DFT results

monoclinic NbAlInSe5 in C2 by r²SCAN+rVV10 -> largest atomic moment 0.51 μB, magnetisation 0.00 T, size of the spin polarisation at Fermi level 0.00 %, lead of parallel spins over the best other order -9 meV per magnetic atom
tetragonal Sn3Mn5Zr2 in I4/mmm by r2SCAN meta-GGA -> density 7.13 g/cm³, energy above competing phases 18 meV/atom, cohesive energy 3.99 eV/atom, states at Fermi level 0.49 per eV per atom
monoclinic VRu2O4F2 in C2/m by r²SCAN+U -> magnetic moment 0.00 μB/atom
trigonal WCu3Se5 in P3 by r²SCAN+rVV10 -> density 7.03 g/cm³, energy above competing phases 15 meV/atom, cohesive energy 4.13 eV/atom, states at Fermi level 0.41 per eV per atom
triclinic Co5La6GeC5 in P-1 by r2SCAN meta-GGA -> volume 17.3 Å³/atom
tetragonal IrRu2O6 in P42/mnm by r2SCAN meta-GGA -> formation energy -1.12 eV/atom
triclinic Ni2Bi2S5 in P-1 by r²SCAN+rVV10 -> density 6.18 g/cm³, energy above competing phases 74 meV/atom, cohesive energy 3.77 eV/atom
monoclinic WPt2O5 in Cm by r2SCAN meta-GGA (remark: the magnetic order is undecided) -> largest atomic moment 0.35 μB, magnetisation 0.01 T, size of the spin polarisation at Fermi level 1 %, lead of parallel spins over the best other order -13 meV per magnetic atom
trigonal GaInSe in P3m1 by r²SCAN+rVV10 -> volume 23.6 Å³/atom
tetragonal V2ScLuGe2 in I4mm by r2SCAN meta-GGA -> largest atomic moment 1.91 μB, magnetisation 0.00 T, size of the spin polarisation at Fermi level 0.00 %, lead of parallel spins over the best other order -184 meV per magnetic atom
monoclinic Ti2Tb2O7 in C2/m by B3LYP -> volume 15.2 Å³/atom
trigonal TaMgSbO6 in P-31m by r²SCAN+rVV10 -> formation energy -2.52 eV/atom